{"compound": "CuAlSnS4", "space_group": "Imma", "method": "r²SCAN", "electron mass parallel to the c-axis [m_0]": 0.60, "electron m* (∥ a) [m_0]": 0.72, "conduction-band effective mass along b [m_0]": 0.99}
{"compound": "Pd2GeO6", "space_group": "Pnnm, no. 58", "method": "r²SCAN", "conduction-band effective mass along b [m_0]": 0.58, "electron mass parallel to the c-axis [m_0]": 0.89, "electron m* (∥ a) [m_0]": 4.6}
{"compound": "cesium silver hafnium selenide (CsAgHfSe3)", "space_group": "P21/m, no. 11", "method": "r2SCAN+rVV10", "conduction-band effective mass along b [m_0]": 0.32, "effective mass mn* for electrons 10° away from the a axis [m_0]": 1.7, "me* at 10° from the ab-plane normal [m_0]": 6.7}
{"compound": "thallium promethium holmium sulfide (Tl4Pm3HoS8)", "space_group": "R-3m, no. 166", "method": "r2SCAN+rVV10", "ab-plane effective electron mass [m_0]": 0.70, "electron mass parallel to the c-axis [m_0]": 6.9}
{"compound": "USCl3", "space_group": "Imma, no. 74", "method": "r2SCAN+rVV10", "electron m* (∥ a) [m_0]": 19, "conduction-band effective mass along b [m_0]": 34, "electron mass parallel to the c-axis [m_0]": 49}
{"compound": "stranskiite (CuZn2(AsO4)2)", "method": "r²SCAN", "electron m* (∥ a) [m_0]": 6.5}
{"compound": "C18H14N2", "space_group": "P21, no. 4", "method": "r2SCAN+rVV10", "me* at 3° from the ab-plane normal [m_0]": 4.2, "conduction-band effective mass along b [m_0]": 20}
{"compound": "Rb4PtO2", "space_group": "R-3m", "method": "r2SCAN+rVV10", "ab-plane effective electron mass [m_0]": 1.6, "electron mass parallel to the c-axis [m_0]": 1.1}
{"compound": "CsAgLaBr6", "space_group": "C2", "method": "r2SCAN+rVV10", "conduction-band effective mass along b [m_0]": 21}
{"compound": "Tl2Y2Te3Se", "space_group": "P3m1, no. 156", "method": "r2SCAN+rVV10", "ab-plane effective electron mass [m_0]": 0.43, "electron mass parallel to the c-axis [m_0]": 19}
{"compound": "strontium indium tantalum oxide (Sr2InTaO6)", "space_group": "C2/m, no. 12", "method": "r²SCAN", "me* at 24° from the ab-plane normal [m_0]": 0.62, "conduction-band effective mass along b [m_0]": 0.68, "effective mass mn* for electrons 24° away from the a axis [m_0]": 0.71}
{"compound": "BaReN3", "space_group": "C2/c", "method": "r²SCAN", "electron effective mass me* at 5° from c [m_0]": 1.6, "conduction-band effective mass along b [m_0]": 3.8, "me* at 5° from the (100) plane normal [m_0]": 5.9}
{"compound": "Na2InSbCl6", "space_group": "R3, no. 146", "method": "r2SCAN+rVV10", "ab-plane effective electron mass [m_0]": 2.2, "electron mass parallel to the c-axis [m_0]": 2.1}
{"compound": "olivine-type NaSmGeO4", "method": "r²SCAN", "electron m* (∥ a) [m_0]": 0.43, "electron mass parallel to the c-axis [m_0]": 0.46, "conduction-band effective mass along b [m_0]": 0.48}
{"compound": "sodium bismuth plutonium telluride (Na3BiPu2Te6)", "space_group": "C2/m, no. 12", "method": "r2SCAN+rVV10", "conduction-band effective mass along b [m_0]": 16, "effective mass mn* for electrons 2° away from the a axis [m_0]": 22}
{"compound": "Li6SeBr2Cl2", "space_group": "C2/m, no. 12", "method": "r²SCAN", "electron m* at 4° relative to [101] [m_0]": 0.46, "conduction-band effective mass along b [m_0]": 0.48, "effective mass of electrons in the [10−1] direction [m_0]": 0.51}
{"compound": "C9H6CoN6O2", "space_group": "C2/m, no. 12", "method": "r2SCAN+rVV10", "effective mass of electrons in the [10−1] direction [m_0]": 16, "electron m* at 16° relative to [101] [m_0]": 35}
{"compound": "C10H20ClNO3", "space_group": "Cc, no. 9", "method": "r2SCAN+rVV10", "effective mass of electrons in the [101] direction [m_0]": 43}
{"compound": "barium zinc fluoride (Ba6Zn7F26)", "space_group": "C2/m, no. 12", "method": "r²SCAN", "conduction-band effective mass along b [m_0]": 0.53, "me* at 20° from the (100) plane normal [m_0]": 0.56, "electron effective mass me* at 20° from c [m_0]": 0.57}
{"compound": "rubidium thallium beryllium chloride (RbTlBeCl4)", "space_group": "P21/m, no. 11", "method": "r2SCAN+rVV10", "me* at 6° from the ab-plane normal [m_0]": 1.7, "conduction-band effective mass along b [m_0]": 2.5, "effective mass mn* for electrons 6° away from the a axis [m_0]": 3.2}
{"compound": "Ag3OsCl2F6", "space_group": "C2/m, no. 12", "method": "r²SCAN", "electron m* at 15° relative to [101] [m_0]": 25}
{"compound": "lithium lanthanum tantalum oxide (LiLa2TaO6)", "space_group": "P21/c, no. 14", "method": "r²SCAN", "conduction-band effective mass along b [m_0]": 1.6, "me* at 9° from the ab-plane normal [m_0]": 3.6, "effective mass mn* for electrons 9° away from the a axis [m_0]": 7.4}
{"compound": "Ba5SnS6", "space_group": "C2/m", "method": "r2SCAN+rVV10", "effective mass mn* for electrons 18° away from the a axis [m_0]": 0.46, "conduction-band effective mass along b [m_0]": 0.47, "me* at 18° from the ab-plane normal [m_0]": 0.47}
{"compound": "calcium cerium actinium phosphide (CaCeAc2P4)", "space_group": "P2/m, no. 10", "method": "r2SCAN+rVV10", "conduction-band effective mass along b [m_0]": 0.38, "effective mass of electrons in the [101] direction [m_0]": 0.42, "effective mass of electrons in the [10−1] direction [m_0]": 2.4}